First-principles data

formula  symmetry  case  method  remark  substitution energy [eV]
Ti4TaAl5  P4/mmm, no. 123  lead replacing aluminum (site 2 of 3), 1 out of 20  PET-OMAD-S (machine-learned potential)  -  1.74
Ta14AuS2  R-3, no. 148  chlorine replacing sulfur, 1 out of 4  DFT-PBEsol  -  2.40
MgHfZn2  Fm-3m, no. 225  gallium replacing zinc, 1 out of 16  r²SCAN+SOC  -  -0.03
La7Bi3N2  I4/mmm, no. 139  phosphorus replacing bismuth (9-fold site), 1 out of 6  DFT-PBEsol  -  0.02
GdIrIn  P31m, no. 157  cobalt replacing iridium (next to 6 Gd and 3 In), 1 out of 9  PET-OMat-S (machine-learned potential)  -  1.40
rock-salt ThC  Fm-3m, no. 225  phosphorus replacing carbon, 1 out of 16  DFT-PBEsol  -  -1.96
TaRuCoAl  F-43m  Zn substituting for Al, 1 in 8  r²SCAN+rVV10  -  1.08
Zn2PN3  Cmc21, no. 36  lead replacing zinc, 1 out of 12  DFT-PBEsol  -  3.57
Sc3HfC2S2  P3m1, no. 156  tellurium replacing sulfur (next to 3 Hf and 3 Sc), 1 out of 8  hybrid DFT (HSE06)  -  2.71
CrCuAl  P4/nmm  Cd substituting for Al, 1 in 8  DFT-PBEsol  -  1.50
TiMo2S6  Cm, no. 8  antimony replacing molybdenum (site 2 of 2), 1 out of 6  MACE-MPA-0 (machine-learned potential)  doubtful: it includes the strain energy of another functional's geometry  4.06
Nb2CN  P-6m2, no. 187  arsenic replacing nitrogen (site 2 of 2), 1 out of 12  MACE-MPA-0 (machine-learned potential)  -  4.14
Ni8P  I4/mmm  Pt substituting for Ni (next to 11 Ni and 1 P), 1 in 24  PET-OMat-S (machine-learned potential)  -  -0.13
ordered Cd0.25Hg0.25Zn0.5Te  Cm, no. 8  gallium replacing mercury, 1 out of 4  DFT-PBEsol  -  0.36
Zr6InAl  Pm-3  Ga substituting for Al, 1 in 4  DFT-PBEsol  -  -0.27
ordered W0.75Mo0.25S0.75Te1.25  P1, no. 1  phosphorus replacing sulfur (site 3 of 3), 1 out of 6  PET-OMat-S (machine-learned potential)  doubtful: it includes the strain energy of another functional's geometry  1.17
Ir5Al  Cmmm  Fe substituting for Ir (site 1 of 3), 1 in 30  DFT-PBEsol  -  0.27
Mo2Sb3  C2/m, no. 12  tin replacing antimony (site 3 of 3), 1 out of 18  hybrid DFT (HSE06)  doubtful: it includes the strain energy of another functional's geometry  0.15
Ag2Ga2STe3  C2  As substituting for Te (site 1 of 2), 1 in 12  MACE-MPA-0 (machine-learned potential)  -  0.77
CaHfGeO5  C2/c, no. 15  fluorine replacing oxygen (site 1 of 3), 1 out of 20  SevenNet-0 (machine-learned potential)  -  0.09
LaTiNbO6  C2, no. 5  sulfur replacing oxygen (site 2 of 6), 1 out of 24  SevenNet-0 (machine-learned potential)  doubtful: the cells may differ in a second way, such as a distortion that only some of them made, so their differences needn't come from the stated change  3.06
scheelite-type SrMoO4  -  ruthenium replacing strontium, 1 out of 4  DFT (r2SCAN)  -  8.71
layered LiRhO2  R-3m, no. 166  sodium replacing lithium, 1 out of 13  WC  doubtful: it includes the strain energy of another functional's geometry  0.63
AuCu6Sn5  P-6m2, no. 187  manganese replacing copper (site 1 of 3), 1 out of 18  DFT (r2SCAN)  -  0.15
NiTe  R3m  Se substituting for Te, 1 in 15  DFT (r2SCAN)  -  -0.12
rock-salt InSe  Fm-3m, no. 225  lithium replacing indium, 1 out of 16  MS1  doubtful: it includes the strain energy of another functional's geometry  -1.74
Ga3Al2BAs6  P1  Cd substituting for Al (site 1 of 2), 1 in 4  hybrid DFT (HSE06)  -  1.90
TaFe2Al  P4/mmm, no. 123  silicon replacing aluminum, 1 out of 8  r²SCAN+rVV10  -  0.14
CoAl4  I4/mmm, no. 139  gallium replacing aluminum (12-fold site), 1 out of 36  DFT-PBEsol  -  0.01
YCuAl  P31m  Pb substituting for Al, 1 in 9  TM  doubtful: it includes the strain energy of another functional's geometry  0.25
ordered Ge0.25Si0.75  P-4m2, no. 115  indium replacing germanium (site 1 of 2), 1 out of 12  DFT-PBEsol  -  1.19
ZnAl5S8  F-43m  Cl substituting for S (next to 3 Al and 1 Zn), 1 in 32  DFT-PBEsol  -  0.68